Calculated properties

* intermetallic NbPd7 in Fmmm, orthorhombic: r2SCAN meta-GGA density 11.50 g/cm³, mean distance to the nearest neighbour 2.744 Å, mean distance from Nb to its 12 nearest neighbours 2.750 Å
* intermetallic Li8Rh4AlGa3 in P-43m, cubic: r2SCAN meta-GGA density 5.563 g/cm³, mean distance to the nearest neighbour 2.560 Å, lattice constant a 5.943 Å, mean distance from Ga to its 8 nearest neighbours 2.573 Å, mean distance from Al to its 8 nearest neighbours 2.574 Å
* intermetallic Ni5CuAu3 in Imm2, orthorhombic: DFT (PBEsol) density 13.72 g/cm³, mean distance to the nearest neighbour 2.486 Å, lattice constant a 3.730 Å, lattice constant b 7.868 Å, lattice constant c 7.818 Å, mean distance from Cu to its 12 nearest neighbours 2.630 Å
* Cd4Se2STe in Cm, monoclinic: r2SCAN meta-GGA density 5.397 g/cm³, mean distance to the nearest neighbour 2.629 Å, lattice constant a 16.14 Å, lattice constant b 4.377 Å, lattice constant c 7.558 Å, β of the conventional cell 117.9 °
* Tl2TaCl6 (thallium tantalum chloride) in P-3m1, trigonal: r2SCAN meta-GGA density 5.455 g/cm³, mean distance to the nearest neighbour 2.608 Å, lattice constant a 6.969 Å, lattice constant c 5.809 Å, mean distance from Tl to its 12 nearest neighbours 3.519 Å
* CaCdCu4O6 (calcium cadmium copper oxide) in Pmm2, orthorhombic: r2SCAN meta-GGA density 5.787 g/cm³, mean distance to the nearest neighbour 1.940 Å, lattice constant a 4.032 Å, lattice constant b 10.11 Å, lattice constant c 3.540 Å, mean distance from Ca to its 6 nearest neighbours 2.393 Å
* Ga2Al2Te5Se in P1, triclinic: HSE06 hybrid DFT density 4.888 g/cm³, mean distance to the nearest neighbour 2.550 Å, lattice constant a 7.110 Å, lattice constant b 7.248 Å, lattice constant c 7.253 Å, mean distance from Te to its 2 nearest neighbours 2.619 Å
* intermetallic TiCuAu8 in C2/m, monoclinic: r2SCAN meta-GGA density 16.70 g/cm³, mean distance to the nearest neighbour 2.818 Å, lattice constant a 9.103 Å, lattice constant b 4.008 Å, lattice constant c 9.198 Å, β of the conventional cell 91.07 °
* Pb3TeSeBr2 in P-1, triclinic: r2SCAN meta-GGA density 6.395 g/cm³, mean distance to the nearest neighbour 3.013 Å, lattice constant a 7.742 Å, lattice constant b 8.945 Å, lattice constant c 9.079 Å, mean distance from Te to its 5 nearest neighbours 3.167 Å
* intermetallic TaNbRu in Fmm2, orthorhombic: r2SCAN meta-GGA density 12.57 g/cm³, mean distance to the nearest neighbour 2.754 Å, mean distance from Ta to its 14 nearest neighbours 2.964 Å, mean distance from Nb to its 14 nearest neighbours 2.968 Å
* V4CrMo4 in C2/m: r2SCAN meta-GGA density 8.380 g/cm³, mean distance to the nearest neighbour 2.604 Å, lattice constant a 9.207 Å, lattice constant b 4.267 Å, lattice constant c 7.922 Å, β of the conventional cell 125.5 °
* Ir4BiAs3S4 in R3, rhombohedral: HSE06 hybrid DFT density 10.86 g/cm³, mean distance to the nearest neighbour 2.363 Å, lattice constant a 8.393 Å, lattice constant c 10.01 Å, mean distance from Bi to its 4 nearest neighbours 2.562 Å, mean distance from As to its 4 nearest neighbours 2.431 Å
* Mn2Fe3Co6Ge (manganese iron cobalt germanide) in Immm, orthorhombic: r2SCAN meta-GGA density 8.439 g/cm³, mean distance to the nearest neighbour 2.457 Å, lattice constant a 4.022 Å, lattice constant b 5.696 Å, lattice constant c 12.09 Å, mean distance from Mn to its 8 nearest neighbours 2.467 Å
* Ca6HfSe8 (calcium hafnium selenide) in Fm-3m, cubic: r2SCAN meta-GGA density 4.265 g/cm³, mean distance to the nearest neighbour 2.835 Å, lattice constant a 11.78 Å, mean distance from Se to its 5 nearest neighbours 2.916 Å
* MgLi2SiSTe3 in Cm, monoclinic: DFT (PBEsol) density 3.716 g/cm³, mean distance to the nearest neighbour 2.397 Å, lattice constant a 8.311 Å, lattice constant b 8.597 Å, lattice constant c 7.203 Å, β of the conventional cell 123.3 °
* YAl3N4 in Pm-3m: HSE06 hybrid DFT density 4.579 g/cm³, mean distance to the nearest neighbour 2.172 Å, lattice constant a 4.343 Å, mean distance from Y to its 6 nearest neighbours 2.172 Å, mean distance from Al to its 6 nearest neighbours 2.172 Å
* Co6Mg3Al2Si (cobalt magnesium aluminum silicide) in Immm, orthorhombic: r2SCAN meta-GGA density 5.970 g/cm³, mean distance to the nearest neighbour 2.447 Å, lattice constant a 4.055 Å, lattice constant b 5.739 Å, lattice constant c 12.16 Å, mean distance from Si to its 8 nearest neighbours 2.429 Å
* V4Pd4Ag3Au in C2: DFT (PBEsol) (remark: doubtful) density 10.89 g/cm³, mean distance to the nearest neighbour 2.690 Å, lattice constant a 9.096 Å, lattice constant b 8.233 Å, lattice constant c 4.755 Å, β of the conventional cell 100.1 °
* intermetallic ScCu3Ag2 in R3m, rhombohedral: r2SCAN meta-GGA density 8.284 g/cm³, mean distance to the nearest neighbour 2.632 Å, lattice constant a 4.959 Å, lattice constant c 12.74 Å, mean distance from Cu to its 6 nearest neighbours 2.507 Å, mean distance from Ag to its 6 nearest neighbours 2.732 Å
* SbAsSSe2 in Cm, monoclinic: r2SCAN+D3(BJ) density 5.199 g/cm³, mean distance to the nearest neighbour 2.566 Å, lattice constant a 6.726 Å, lattice constant b 11.61 Å, lattice constant c 9.754 Å, β of the conventional cell 103.3 °
* InAl5Se5S in Cm, monoclinic: r2SCAN+D3(BJ) density 3.739 g/cm³, mean distance to the nearest neighbour 2.414 Å, lattice constant a 16.53 Å, lattice constant b 3.757 Å, lattice constant c 11.95 Å, β of the conventional cell 126.0 °
* intermetallic Zr4Zn6Al3Sn3 in Fmmm, orthorhombic: r2SCAN meta-GGA density 6.940 g/cm³, mean distance to the nearest neighbour 2.884 Å, lattice constant a 8.297 Å, lattice constant b 8.320 Å, lattice constant c 16.56 Å, mean distance from Al to its 12 nearest neighbours 2.903 Å
* Ag8Au2Sn2BiSb3 in Fmm2, orthorhombic: r2SCAN meta-GGA density 10.24 g/cm³, mean distance to the nearest neighbour 2.981 Å, lattice constant a 8.618 Å, lattice constant b 8.673 Å, lattice constant c 17.95 Å, mean distance from Sb to its 12 nearest neighbours 3.095 Å
* W4Te3Se9 in P1, triclinic: r2SCAN+rVV10 density 8.648 g/cm³, mean distance to the nearest neighbour 2.612 Å, lattice constant a 6.653 Å, lattice constant b 6.760 Å, lattice constant c 8.746 Å, mean distance from Te to its 2 nearest neighbours 2.807 Å
* Ba3NiRu2Ir3Sb2As4 in P1: r2SCAN meta-GGA density 8.791 g/cm³, mean distance to the nearest neighbour 2.640 Å, lattice constant a 5.944 Å, lattice constant b 7.127 Å, lattice constant c 9.279 Å, mean distance from As to its 4 nearest neighbours 2.427 Å
* Ti3MoCo2 in Cmmm: r2SCAN meta-GGA density 7.025 g/cm³, mean distance to the nearest neighbour 2.613 Å, lattice constant a 4.310 Å, lattice constant b 12.93 Å, lattice constant c 6.063 Å, mean distance from Co to its 8 nearest neighbours 2.628 Å
* Ag4C4N4TeS3 in Pm: r2SCAN meta-GGA density 3.645 g/cm³, mean distance to the nearest neighbour 1.569 Å, lattice constant a 7.122 Å, lattice constant b 4.325 Å, lattice constant c 11.23 Å, β of the conventional cell 90.58 °
* TaNb2Ru3GeSi2 in Amm2, orthorhombic: r2SCAN meta-GGA density 9.866 g/cm³, mean distance to the nearest neighbour 2.516 Å, lattice constant a 3.850 Å, lattice constant b 11.02 Å, lattice constant c 6.339 Å, mean distance from Ta to its 15 nearest neighbours 2.959 Å
* intermetallic TaNb3Ru6 in Amm2, orthorhombic: r2SCAN meta-GGA density 11.31 g/cm³, mean distance to the nearest neighbour 2.622 Å, lattice constant a 4.494 Å, lattice constant b 4.494 Å, lattice constant c 15.50 Å, mean distance from Ta to its 8 nearest neighbours 2.688 Å
* TaNbNiSi2 in Cm: r2SCAN meta-GGA density 9.202 g/cm³, mean distance to the nearest neighbour 2.411 Å, mean distance from Nb to its 15 nearest neighbours 2.906 Å, mean distance from Ta to its 15 nearest neighbours 2.905 Å
* RuPd7Pt in Imm2: r2SCAN meta-GGA density 12.77 g/cm³
* intermetallic Sr2Ni4Mg3Zn3 in Cmmm, orthorhombic: r2SCAN meta-GGA density 5.178 g/cm³, mean distance to the nearest neighbour 2.658 Å, lattice constant a 5.673 Å, lattice constant b 9.662 Å, lattice constant c 7.946 Å, mean distance from Zn to its 8 nearest neighbours 2.682 Å